1. rock-salt NaF in Fm-3m: r²SCAN calculated band-gap energy 7.37 eV; vs lab value: band gap 11.5 eV (approximate value)
2. MgLi4 in C2/m, -3% biaxial strain in the (001) plane: LDA (VWN) calculated band-gap energy 0.00 eV